First-principles data

neutral Sr atom interacting with a neutral Os atom in vacuum, spin-polarized (unrestricted), lowest state found by scalar-relativistic Hartree-Fock (remark: unlike r2SCAN's) -> N↑ − N↓ at 2.2 Å separation 4
neutral Se atom interacting with a neutral Zr atom in vacuum, spin-polarized (unrestricted), lowest state found by scalar-relativistic ωB97M-V (remark: unlike r2SCAN's) -> N↑ − N↓ at 2.2 Å separation 0.00
an isolated pair of neutral F atoms, lowest electronic state found, spin-unrestricted by scalar-relativistic r2SCAN -> N↑ − N↓ at 0.3 Å separation 2, N↑ − N↓ at 0.35 Å separation 4, N↑ − N↓ at 0.4 Å separation 4, N↑ − N↓ at 0.45 Å separation 4, N↑ − N↓ at 0.5 Å separation 2, N↑ − N↓ at 0.6 Å separation 0.00
neutral Zr atom interacting with a neutral Lu atom in vacuum, spin-polarized (unrestricted), lowest state found by scalar-relativistic r2SCAN -> N↑ − N↓ at 0.35 Å separation 3, N↑ − N↓ at 0.4 Å separation 1, N↑ − N↓ at 0.45 Å separation 1, N↑ − N↓ at 0.5 Å separation 1, N↑ − N↓ at 0.6 Å separation 1, N↑ − N↓ at 0.7 Å separation 1
neutral Se atom interacting with a neutral Hf atom in vacuum, spin-polarized (unrestricted), lowest state found by scalar-relativistic MP2 (remark: unlike r2SCAN's) -> N↑ − N↓ at 0.9 Å separation 0.00, N↑ − N↓ at 1.3 Å separation 2, N↑ − N↓ at 1.4 Å separation 0.00
neutral H atom interacting with a neutral Zr atom in vacuum, spin-polarized (unrestricted), lowest state found by scalar-relativistic MP2 (remark: unlike r2SCAN's) -> N↑ − N↓ at 1.4 Å separation 1, N↑ − N↓ at 1.5 Å separation 1
an isolated pair of neutral Ru and Au atoms, lowest electronic state found, spin-unrestricted by scalar-relativistic Hartree-Fock (remark: unlike r2SCAN's) -> N↑ − N↓ at 0.6 Å separation 3, N↑ − N↓ at 1.8 Å separation 5, N↑ − N↓ at 2 Å separation 5, N↑ − N↓ at 2.2 Å separation 5
neutral Sc atom interacting with a neutral Se atom in vacuum, spin-polarized (unrestricted), lowest state found by scalar-relativistic r2SCAN -> N↑ − N↓ at 0.25 Å separation 1, N↑ − N↓ at 0.3 Å separation 1, N↑ − N↓ at 0.35 Å separation 1, N↑ − N↓ at 0.4 Å separation 1, N↑ − N↓ at 0.45 Å separation 1, N↑ − N↓ at 0.5 Å separation 1
neutral V atom interacting with a neutral Sr atom in vacuum, spin-polarized (unrestricted), lowest state found by scalar-relativistic r2SCAN -> N↑ − N↓ at 0.25 Å separation 1, N↑ − N↓ at 0.3 Å separation 1, N↑ − N↓ at 0.35 Å separation 3, N↑ − N↓ at 0.4 Å separation 3, N↑ − N↓ at 0.45 Å separation 3, N↑ − N↓ at 0.5 Å separation 3
neutral B atom interacting with a neutral V atom in vacuum, spin-polarized (unrestricted), lowest state found by scalar-relativistic LDA (remark: unlike r2SCAN's) -> N↑ − N↓ at 1.3 Å separation 0.00
neutral Cr atom interacting with a neutral Zn atom in vacuum, spin-polarized (unrestricted), lowest state found by scalar-relativistic r2SCAN -> N↑ − N↓ at 1.5 Å separation 6, N↑ − N↓ at 1.6 Å separation 6, N↑ − N↓ at 1.8 Å separation 6, N↑ − N↓ at 2 Å separation 6, N↑ − N↓ at 2.2 Å separation 6, N↑ − N↓ at 2.4 Å separation 6
an isolated pair of neutral B and Si atoms, lowest electronic state found, spin-unrestricted by scalar-relativistic Hartree-Fock (remark: unlike r2SCAN's) -> N↑ − N↓ at 1.4 Å separation 3
neutral Al atom interacting with a neutral V atom in vacuum, spin-polarized (unrestricted), lowest state found by scalar-relativistic MP2 (remark: unlike r2SCAN's) -> N↑ − N↓ at 0.8 Å separation 2, N↑ − N↓ at 1 Å separation 4, N↑ − N↓ at 1.5 Å separation 0.00, N↑ − N↓ at 1.6 Å separation 6, N↑ − N↓ at 1.8 Å separation 2, N↑ − N↓ at 2.2 Å separation 4
neutral P atom interacting with a neutral Fe atom in vacuum, spin-polarized (unrestricted), lowest state found by scalar-relativistic Hartree-Fock (remark: unlike r2SCAN's) -> N↑ − N↓ at 0.9 Å separation 3, N↑ − N↓ at 1 Å separation 5, N↑ − N↓ at 1.1 Å separation 5, N↑ − N↓ at 1.2 Å separation 5, N↑ − N↓ at 1.3 Å separation 5, N↑ − N↓ at 1.4 Å separation 5
neutral O atom interacting with a neutral Ar atom in vacuum, spin-polarized (unrestricted), lowest state found by scalar-relativistic CCSD(T) (remark: unlike r2SCAN's) -> N↑ − N↓ at 0.15 Å separation 0.00, N↑ − N↓ at 0.2 Å separation 0.00, N↑ − N↓ at 0.25 Å separation 0.00, N↑ − N↓ at 0.3 Å separation 0.00, N↑ − N↓ at 0.35 Å separation 0.00
an isolated pair of neutral Br and Ba atoms, lowest electronic state found, spin-unrestricted by scalar-relativistic r2SCAN -> N↑ − N↓ at 0.8 Å separation 1, N↑ − N↓ at 0.9 Å separation 1, N↑ − N↓ at 1 Å separation 1, N↑ − N↓ at 1.2 Å separation 3, N↑ − N↓ at 1.3 Å separation 3, N↑ − N↓ at 1.4 Å separation 3